Simulation summary

crystal & case & method & remark & D(0 K) [eV] \\
\hline
gas-phase dissociation W(CO)5(NCMe)⁻ (in loosely held pieces) → W(CO)4(NCMe)⁻ + CO & NCMe: acetonitrile & ωB97M-V//ωB97X-D3(BJ) & not checked against measurements; the ion may have a lower form & 1.22 \\
the gas-phase dissociation Co(CO)2(NO)(NMe3)⁻ (in loosely held pieces) → Co(CO)2(NMe3) + NO⁻ & - & ωB97M-V//ωB97X-D3(BJ) & not checked against measurements; spin-contaminated & 2.22 \\